1. Hf2FePtSb2 in I-42d, No. 122: DFT (r2SCAN) E(VB) − E(VB−1) 0.00 eV
2. C15H9ClO in P21, No. 4: r2SCAN+rVV10 E(VB) − E(VB−1) 0.00 eV
3. K3TlBe2F8 in P-3m1, No. 164: DFT (r2SCAN) E(VB) − E(VB−1) 0.87 eV
4. CaAgIrF6 in P-31c, No. 163: DFT (r2SCAN) E(VB) − E(VB−1) 0.00 eV